r2SCAN+rVV10 run on a rearranged form of bare C54-TiSi2(001), after adsorbing 11.5 Br per nm², 1.57 nm² cell (remark: a rebuilt layer, which a real surface needn't reach; from a provisional projection) finished: mean ICOHP of the intact back bonds to Si, Ti before the modification (surface Si bonded to 1 Br of the added atoms) = -3.21 eV, mean ICOHP of the intact back bonds to Si, Ti after the modification (surface Si bonded to 1 Br of the added atoms) = -2.29 eV